rev-vdW-DF2 predicts that the reaction Rh(C2H4)2(acac)* → Rh(C2H4)2* + acac* on Rh(211) precovered with 7.3 CO per nm² (1.78 nm² cell, acac: acetylacetonate) (remark: the barrier may be far too high, as the path may not begin at the reactant's lowest pose; a lower path may have been missed) has a length of the breaking Rh-O bond in the transition state of 2.61 angstrom, an absolute value of the transition-state imaginary frequency, frozen slab of 67 cm^-1, a net QTAIM charge on the adsorbate in the transition state of 0.18 e and a ZPE correction to the forward barrier of -0.05 eV.